Calculated properties

* (Mg, Hf)-codoped wurtzite AlN (25% and 25% of cation sites, respectively) with consecutive basal planes filled in turn by the dopants, stress-free, Al24Mg12Hf12N48 cell, single domain: LDA (remark: the same calculation in r2SCAN+rVV10 missed its lab check) piezoelectric strain constant d33 12.8 pm/V, piezoelectric strain constant d31 -5.4 pm/V, piezoelectric strain constant d15 -6.8 pm/V, d33,f of a substrate-clamped film along the c axis 6.99 pm/V
* polar orthorhombic (Pca21) HfO2 with Y on 3.12% of the cation sites and H on 1.56% of the anion sites, stress-free, one quasi-random Hf31YO63H cell, single domain, axis 1 the long one and 3 along the polarization as counted from fluorite: LDA (remark: not checked against measurements) piezoelectric strain constant d33 -2.5 pm/V, piezoelectric strain constant d31 -1.3 pm/V, piezoelectric strain constant d32 -1.9 pm/V, piezoelectric strain constant d15 -1.4 pm/V, piezoelectric strain constant d24 7.3 pm/V, d33,f of a substrate-clamped film along the c axis -3.63 pm/V
* (Na, B)-codoped w-ZnO with Na on 8.33% and B on 8.33% of cation sites, stress-free, one quasi-random Zn40Na4B4O48 cell, single domain: HSE (remark: the same calculation in r2SCAN+rVV10 missed its lab check) piezoelectric strain constant d33 13.8 pm/V, piezoelectric strain constant d31 -6.2 pm/V, piezoelectric strain constant d15 -9.6 pm/V, d33,f of a substrate-clamped film along the c axis 7.72 pm/V
* Pca2₁ ZrO2 with Mg on 6.25% and Mo on 6.25% of the cation sites, stress-free, one quasi-random Zr28Mg2Mo2O64 cell, single domain, axis 1 the long one and 3 along the polarization as counted from fluorite: r2SCAN+rVV10 (remark: not checked against measurements) piezoelectric strain constant d33 -3.0 pm/V, piezoelectric strain constant d31 -6.6 pm/V, piezoelectric strain constant d32 -3.1 pm/V, piezoelectric strain constant d15 -4.8 pm/V, piezoelectric strain constant d24 9.9 pm/V, d33,f of a substrate-clamped film along the c axis -5.54 pm/V
* Pca2₁ HfO2 with Ca on 3.12% and W on 3.12% of the cation sites, stress-free, one quasi-random Hf30CaWO64 cell, single domain, axis 1 the long one and 3 along the polarization as counted from fluorite: HSE (remark: not checked against measurements) piezoelectric strain constant d33 -1.7 pm/V, piezoelectric strain constant d31 -6.4 pm/V, piezoelectric strain constant d32 -1.3 pm/V, piezoelectric strain constant d15 -4.6 pm/V, piezoelectric strain constant d24 5.6 pm/V, d33,f of a substrate-clamped film along the c axis -3.58 pm/V
* Pca2₁ Hf0.5Zr0.5O2 with La on 6.25% and W on 3.12% of the cation sites, stress-free, one quasi-random Zr15Hf14La2WO64 cell, single domain, axis 1 the long one and 3 along the polarization as counted from fluorite: r2SCAN+rVV10 (remark: not checked against measurements) piezoelectric strain constant d33 -2.9 pm/V, piezoelectric strain constant d31 -4.6 pm/V, piezoelectric strain constant d32 -2.0 pm/V, piezoelectric strain constant d15 -3.5 pm/V, piezoelectric strain constant d24 7.7 pm/V, d33,f of a substrate-clamped film along the c axis -4.90 pm/V
* Zr-doped wurtzite ZnO with Zr on 2.08% of cation sites and charge-compensating vacancies on 2.08% of cation sites, stress-free, one quasi-random Zn46ZrO48 cell, single domain: LDA (remark: the same calculation in r2SCAN+rVV10 missed its lab check) piezoelectric strain constant d33 13.4 pm/V, piezoelectric strain constant d31 -6.4 pm/V, piezoelectric strain constant d15 -13.2 pm/V, d33,f of a substrate-clamped film along the c axis 6.61 pm/V
* Pca2₁ ZrO2 with Zn on 6.25% and W on 6.25% of the cation sites, stress-free, one quasi-random Zr28Zn2W2O64 cell, single domain, axis 1 the long one and 3 along the polarization as counted from fluorite: HSE (remark: not checked against measurements) piezoelectric strain constant d33 -2.3 pm/V, piezoelectric strain constant d31 -11.5 pm/V, piezoelectric strain constant d32 -2.9 pm/V, piezoelectric strain constant d15 -7.6 pm/V, piezoelectric strain constant d24 7.3 pm/V, d33,f of a substrate-clamped film along the c axis -5.10 pm/V
* Sc-substituted polar orthorhombic Hf0.75Zr0.25O2 with Sc on 12.5% of cation sites and 3.12% of the O sites vacant to compensate it, stress-free, one quasi-random Hf21Zr7Sc4O62 cell, single domain, axis 1 the long one and 3 along the polarization as counted from fluorite: r2SCAN+rVV10 (remark: not checked against measurements; functionals disagree widely) piezoelectric strain constant d33 -0.7 pm/V, d33,f of a substrate-clamped film along the c axis -1.25 pm/V
* Pca2₁ Hf0.5Zr0.5O2 with Al on 3.12% and P on 3.12% of the cation sites, stress-free, one quasi-random Hf15Zr15AlPO64 cell, single domain, axis 1 the long one and 3 along the polarization as counted from fluorite: r²SCAN (remark: not checked against measurements; uncertain, as one strain is very soft) piezoelectric strain constant d33 -1.7 pm/V, piezoelectric strain constant d31 -7.3 pm/V, piezoelectric strain constant d32 -2.3 pm/V, piezoelectric strain constant d15 -8.0 pm/V, piezoelectric strain constant d24 6.2 pm/V
* Pca2₁ HfO2 with Y on 12.5% and W on 6.25% of the cation sites, stress-free, one quasi-random Hf26Y4W2O64 cell, single domain, axis 1 the long one and 3 along the polarization as counted from fluorite: LDA (remark: not checked against measurements) piezoelectric strain constant d33 -3.1 pm/V, piezoelectric strain constant d31 -2.6 pm/V, piezoelectric strain constant d32 -1.9 pm/V, piezoelectric strain constant d15 -2.2 pm/V, piezoelectric strain constant d24 7.9 pm/V, d33,f of a substrate-clamped film along the c axis -4.57 pm/V
* Pca2₁ ZrO2 with Sc on 12.5% and Mo on 6.25% of the cation sites, stress-free, one quasi-random Zr26Sc4Mo2O64 cell, single domain, axis 1 the long one and 3 along the polarization as counted from fluorite: LDA (remark: not checked against measurements; uncertain, as one strain is very soft) piezoelectric strain constant d33 -3.7 pm/V, piezoelectric strain constant d31 -2.8 pm/V, piezoelectric strain constant d32 -3.3 pm/V, piezoelectric strain constant d15 -4.1 pm/V, piezoelectric strain constant d24 9.5 pm/V
* polar orthorhombic (Pca21) HfO2 with La on 6.25% of the cation sites and W on 3.12% of the cation sites, stress-free, one quasi-random Hf29La2WO64 cell, single domain, axis 1 the long one and 3 along the polarization as counted from fluorite: LDA (remark: not checked against measurements) piezoelectric strain constant d33 -3.1 pm/V, piezoelectric strain constant d31 -2.3 pm/V, piezoelectric strain constant d32 -1.5 pm/V, piezoelectric strain constant d15 -1.8 pm/V, piezoelectric strain constant d24 8.1 pm/V, d33,f of a substrate-clamped film along the c axis -4.44 pm/V
* wurtzite AlN with Ca on 25% of the cation sites and Sn on 25% of the cation sites, stress-free, one quasi-random Al24Ca12Sn12N48 cell, single domain: r2SCAN+rVV10 (remark: this method missed its lab check) piezoelectric strain constant d33 12.5 pm/V, piezoelectric strain constant d31 -5.4 pm/V, piezoelectric strain constant d15 -5.7 pm/V, d33,f of a substrate-clamped film along the c axis 7.48 pm/V
* polar o-Hf0.5Zr0.5O2 co-doped with cation-site La (3.12%) and anion-site H (1.56%), stress-free, one quasi-random Zr16Hf15LaO63H cell, single domain, axis 1 the long one and 3 along the polarization as counted from fluorite: GGA-PBEsol (remark: not checked against measurements) piezoelectric strain constant d33 -2.4 pm/V, piezoelectric strain constant d31 -2.6 pm/V, piezoelectric strain constant d32 -2.3 pm/V, piezoelectric strain constant d15 -2.9 pm/V, piezoelectric strain constant d24 8.1 pm/V, d33,f of a substrate-clamped film along the c axis -4.02 pm/V
* polar o-ZrO2 co-doped with cation-site Y (6.25%) and anion-site H (3.12%), stress-free, one quasi-random Zr30Y2O62H2 cell, single domain, axis 1 the long one and 3 along the polarization as counted from fluorite: r2SCAN+rVV10 (remark: not checked against measurements) piezoelectric strain constant d33 -2.6 pm/V, piezoelectric strain constant d31 -1.9 pm/V, piezoelectric strain constant d32 -3.2 pm/V, piezoelectric strain constant d15 -2.4 pm/V, piezoelectric strain constant d24 8.1 pm/V, d33,f of a substrate-clamped film along the c axis -4.26 pm/V
* wurtzite Zn0.67Mg0.33O with substitutional Na on 8.33% of cations, charge-compensated by O vacancies on 4.17% of the O sublattice, stress-free, one quasi-random Zn28Mg16Na4O46 cell, single domain: GGA-PBEsol (remark: the same calculation in r2SCAN+rVV10 missed its lab check) piezoelectric strain constant d33 18.0 pm/V, piezoelectric strain constant d31 -7.5 pm/V, piezoelectric strain constant d15 -13.8 pm/V, d33,f of a substrate-clamped film along the c axis 9.70 pm/V